GW (G0W0@PBE) predicts that zinc-blende AlAs in F-43m (+0.75% uniaxial strain along [111]) has a calculated band gap of 2.00 eV. Experimentally, unstrained AlAs (zincblende, F-43m) has a band gap of 2.15 eV (300 K, indirect, excitonic gap, photoluminescence).

r²SCAN predicts that HfSO5 in Pnma has a formation energy of -2.43 eV per atom.

SevenNet-l3i5 (machine-learned potential) gives HfZrW2O8 in C222 (remark: doubtful: it relaxed to a cell whose proportions differ from the given one's by over 8%; without LO-TO splitting) a highest zone-center phonon of 793 cm⁻¹.

GGA-PBE gives a sheet of Zr2S2SeTe an electron affinity of 5.40 eV.

PBE+D3(BJ) gives Hf2ZrTiS8 in P2/m, #10 (+4.5% uniaxial deformation along [010], cell otherwise fixed) (remark: without LO-TO splitting) a highest zone-center phonon of 333 cm⁻¹.

GGA-PBEsol predicts that W3Ti2Si4 in C2/m, #12 has a formation energy of -0.28 eV per atom.

GGA-PBEsol gives HfTaTi2Si4 in Pmmm, #47 a formation energy of -0.51 eV per atom.

r²SCAN predicts that hcp Ir in P6_3/mmc, #194 (-1% isotropic strain within the (0001) plane) has a lowest optical phonon at the zone centre (negative if imaginary) of 123.0 cm⁻¹.

LDA predicts that Re2SSeTe2 in P3m1, #156 (fixed W2SSeTe2 cell) has a magnetic moment of 0.00 μB per atom.

GGA-PBEsol gives GePbCSn in Pmm2, #25 a formation energy of 0.80 eV per atom.

r²SCAN gives Rb2VNbO6 in Fm-3m, #225 (remark: doubtful) a hole mass (harmonic mean over directions) of 1.427 m_e.

MACE-MPA-0 (machine-learned potential) predicts that AlNiCu in I4mm, #107 has a volume of 12.1 Å³ per atom.

MACE-MPA-0 (machine-learned potential) gives RuAl2 in I4/mmm, #139 (-1.5% uniaxial deformation along [100], cell otherwise fixed) a lowest optical phonon at the zone centre (negative if imaginary) of 236.8 cm⁻¹.

Stillinger-Weber (force field) gives Hg2Zn6S7Se in P3m1 (-2% biaxial strain in the (11-20) plane) a volume of 21.0 Å³ per atom.

PET-OMat-S (machine-learned potential) predicts that KBaAu2Al2 in Cm, #8 has a shear modulus (Hill average) of 13.87 GPa and a Young's modulus (Hill average) of 36.31 GPa.

MACE-MPA-0 (machine-learned potential) predicts that HfTiS4 in P-4m2 has a lowest optical phonon at the zone centre (negative if imaginary) of 24.41 cm⁻¹.

r²SCAN gives SnGeSi2O8 in C2, #5 (-1% isotropic strain within the (010) plane) a lattice constant a of 7.044 Å, a lattice constant b of 7.120 Å, a lattice constant c of 7.112 Å, a density of 3.496 g/cm³, a mean distance to the nearest neighbour of 1.660 Å and a shortest distance from Si to its first shell of neighbours of 1.622 Å.

GGA-PBEsol predicts that bütschliite K2CaC2O6 (+4.5% uniaxial deformation along [1-100], cell otherwise fixed) has a mean distance to the nearest neighbour of 1.670 Å, a shortest distance from O to its first shell of neighbours of 1.299 Å and a longest distance from O to its first shell of neighbours of 1.300 Å.

GGA-PBEsol predicts that PdPtNi2 in Cmmm, #65 (fixed FePtNi2 cell) has a mean distance to the nearest neighbour of 2.561 Å and a mean distance from the Pd site to its 12 nearest neighbours of 2.570 Å.

r²SCAN predicts that layered perovskite Cs3Sb2Br9 (under uniaxial strain of +2% in the [1-100] direction) has an energy relative to the unstrained cell of 0.695 meV/atom and a uniaxial stress, positive in tension of 0.277 GPa.

MACE-MPA-0 (machine-learned potential) gives Ge2Si3C3Sn2 in R3m (+0.8% biaxial strain in the (0001) plane) an energy relative to the unstrained cell of 1.259 meV/atom and a mean in-plane stress, positive in tension of 1.441 GPa.

GGA-PBE predicts that rock-salt LaP has a bulk modulus of 74 GPa. As measured, it has a bulk modulus of 67 GPa.

r²SCAN predicts that RuPt in P-6m2, #187 (-1.5% isotropic strain within the (11-20) plane) has a lattice constant a of 2.736 Å, a lattice constant c of 4.339 Å, a density of 17.20 g/cm³, a mean distance to the nearest neighbour of 2.689 Å, a shortest distance from Pt to its first shell of neighbours of 2.689 Å and a longest distance from Pt to its first shell of neighbours of 2.804 Å.

MACE-MPA-0 (machine-learned potential) gives Ga4P2AsSb in Cm (remark: without LO-TO splitting) a highest zone-center phonon of 334 cm⁻¹.